According to DFT-HSE06, PaCm$_{4}$O$_{10}$ [#139] has a calculated band gap in one spin channel of 4.53 eV.
At the r²SCAN+rVV10 level, C10H10O6 [P-1] shows a C 2p PDOS per atom integrated over occupied states of 2.5, a VBM-referenced center of mass of the occupied C 2p partial DOS of -5.67 eV, a H 1s PDOS per atom integrated over occupied states of 0.6, a VBM-referenced center of mass of the occupied H 1s partial DOS of -6.42 eV, an O 2p PDOS per atom integrated over occupied states of 4.5 and a VBM-referenced center of mass of the occupied O 2p partial DOS of -5.00 eV.
According to DFT-r2SCAN, zinc aluminum chromium selenide (Zn$_{2}$AlCr$_{3}$Se$_{8}$) [#166] has a maximum spin moment within an atomic sphere of 2.91 μB.
At the DFT-HSE06 level, CsRbGeOSeS [C2/m] shows a calculated energy gap of 3.68 eV.